According to the learned potential PET-MAD, at its own relaxed structure and not DFT's, monoclinic AlO [No. 11] has a V_0 (MLIP-relaxed structure) of 12.29 Å3/atom, a formation energy ΔE_f with structures relaxed and evaluated by a machine-learned interatomic potential of -2.580 eV per atom and an energy relative to competing phases from a machine-learning potential at its own optimized geometries of 173 meV/atom. According to the learned potential PET-MAD, at its own relaxed structure and not DFT's, tetragonal NbGe₂ [No. 139] has a V_0 (MLIP-relaxed structure) of 16.21 Å3/atom, a formation energy ΔE_f with structures relaxed and evaluated by a machine-learned interatomic potential of -0.217 eV per atom and an energy relative to competing phases from a machine-learning potential at its own optimized geometries of 114 meV/atom. Experimentally, NbGe2 (hexagonal, P6222) has a formation enthalpy of -87.1 kJ/mol (298 K, derived from disproportionation temperature and thermodynamic data).